Calculated properties

r²SCAN+rVV10//rev-vdW-DF2 run on H2O on (CH3)3CN-precovered Mo(110) (2.9 (CH3)3CN/nm²), A = 1.75 nm² (remark: the same calculation in rev-vdW-DF2 missed its lab check on clean surfaces; the clean surface's cell may differ in width) finished: change in adsorbate binding energy from the clean surface (positive = weakened, negative = strengthened) = 0.22 eV
rev-vdW-DF2 run on HCO adsorbed on Ru(0001) precovered with 1.3 cod per nm², 1.59 nm² cell, cod: 1,5-cyclooctadiene (remark: this method missed its lab check on clean surfaces; an adsorbed state may be short-lived; the clean surface's cell may differ in width) finished: change in adsorbate binding energy from the clean surface (positive = weakened, negative = strengthened) = -0.01 eV
RPBE//rev-vdW-DF2 run on CH3 adsorbed on a Rh(111) slab already carrying 2.5 Me-amd per nm², 1.57 nm² cell, Me-amd: N,N'-dimethylacetamidinate (remark: the same calculation in rev-vdW-DF2 missed its lab check on clean surfaces; the clean surface's cell may differ in width) finished: change in adsorbate binding energy from the clean surface (positive = weakened, negative = strengthened) = 0.28 eV
r²SCAN+rVV10//rev-vdW-DF2 run on CH3CH2I adsorbed on an Ir(111) slab already carrying 2.5 Me-amd per nm², 1.61 nm² cell, Me-amd: N,N'-dimethylacetamidinate (remark: the same calculation in rev-vdW-DF2 missed its lab check on clean surfaces; the clean surface's cell may differ in width) finished: change in adsorbate binding energy from the clean surface (positive = weakened, negative = strengthened) = 0.51 eV